compound, space group, case, theory, density of states within about 0.4 eV of the Fermi level [states/eV per atom]
Sr2ZnGa4Ge3, P-4m2, "neutral point defect Ge_Ga (site 1 of 3), supercell of 40 atoms", r²SCAN, 0.260